Calculated properties

Calculations on InNb<sub>8</sub> (space group I4/mmm, No. 139) with isotropic Eliashberg theory in r2SCAN yield a superconducting temperature by isotropic Eliashberg theory in r2SCAN, with any correction for spin-orbit coupling of 9.1 K.

Calculations on Ca6Pd2Ag (space group P-31m) with isotropic Eliashberg theory in r2SCAN yield a superconducting temperature by isotropic Eliashberg theory in r2SCAN, with any correction for spin-orbit coupling of 0.0 K.

With isotropic Eliashberg theory in r2SCAN, we obtain for InNi<sub>2</sub>Sc<sub>4</sub>Si<sub>4</sub> (space group C2/m, No. 12) a superconducting temperature by isotropic Eliashberg theory in r2SCAN, with any correction for spin-orbit coupling of 0.0 K.

Calculations on Ga<sub>3</sub>Cu<sub>5</sub>Sc<sub>2</sub> (space group Cmc2<sub>1</sub>, No. 36) with isotropic Eliashberg theory in r2SCAN yield a superconducting temperature by isotropic Eliashberg theory in r2SCAN, with any correction for spin-orbit coupling of 0.0 K.

With isotropic Eliashberg theory in r2SCAN, we obtain for Mo<sub>5</sub>VB<sub>4</sub> (space group P4/m, No. 83) a superconducting temperature by isotropic Eliashberg theory in r2SCAN, with any correction for spin-orbit coupling of 3.6 K.

With isotropic Eliashberg theory in r2SCAN, we obtain for Ti<sub>3</sub>C<sub>2</sub>N (space group P-3m1, No. 164) (spin-orbit: if heavy) a superconducting temperature by isotropic Eliashberg theory in r2SCAN, with any correction for spin-orbit coupling of 0.0 K.

With isotropic Eliashberg theory in r2SCAN, we obtain for La3Pd4Zn4 (space group Immm) a superconducting temperature by isotropic Eliashberg theory in r2SCAN, with any correction for spin-orbit coupling of 0.7 K.

With isotropic Eliashberg theory in r2SCAN, we obtain for PdNiGe (space group P4/nmm, No. 129) a superconducting temperature by isotropic Eliashberg theory in r2SCAN, with any correction for spin-orbit coupling of 0.0 K.

With isotropic Eliashberg theory in r2SCAN, we obtain for GaZnNa (space group Imm2, No. 44) a superconducting temperature by isotropic Eliashberg theory in r2SCAN, with any correction for spin-orbit coupling of 0.1 K.

Calculations on Sc3Sb2Se (space group P-3m1) (spin-orbit: if heavy) with Eliashberg theory (on r2SCAN's linear response, with PBEsol's spin-orbit correction) yield a superconducting temperature by isotropic Eliashberg theory in r2SCAN, with any correction for spin-orbit coupling of 0.0 K, a superconducting temperature by anisotropic Eliashberg theory in r2SCAN, with any correction for spin-orbit coupling of 0.0 K, an electron-phonon coupling λ in r2SCAN, with any correction for spin-orbit coupling of 0.26, a logarithmic mean energy of the phonons that couple in r2SCAN, with any correction for spin-orbit coupling of 18.0 meV, a Sommerfeld coefficient γ in r2SCAN, with any correction for spin-orbit coupling of 5.97 mJ/(mol K²) and a product of λ and the phonons' mean square energy of 104 meV².

With isotropic Eliashberg theory in r2SCAN, we obtain for Al<sub>4</sub>Mo (space group Cm, No. 8) a superconducting temperature by isotropic Eliashberg theory in r2SCAN, with any correction for spin-orbit coupling of 0.6 K.

Calculations on Nb4SiC3 (space group P63/mmc) with isotropic Eliashberg theory in r2SCAN yield a superconducting temperature by isotropic Eliashberg theory in r2SCAN, with any correction for spin-orbit coupling of 10.5 K.

Calculations on ZrSc<sub>4</sub>N<sub>4</sub> (space group I4/m, No. 87) with isotropic Eliashberg theory in r2SCAN yield a superconducting temperature by isotropic Eliashberg theory in r2SCAN, with any correction for spin-orbit coupling of 0.0 K.

With isotropic Eliashberg theory in r2SCAN, we obtain for ZnSc<sub>2</sub> (space group I4/mmm, No. 139) a superconducting temperature by isotropic Eliashberg theory in r2SCAN, with any correction for spin-orbit coupling of 0.4 K.

Calculations on VTiB<sub>4</sub> (space group P6/mmm, No. 191) with isotropic Eliashberg theory in r2SCAN yield a superconducting temperature by isotropic Eliashberg theory in r2SCAN, with any correction for spin-orbit coupling of 0.0 K.

With isotropic Eliashberg theory in r2SCAN, we obtain for Al<sub>8</sub>Ag (space group I4/mmm, No. 139) a superconducting temperature by isotropic Eliashberg theory in r2SCAN, with any correction for spin-orbit coupling of 0.3 K.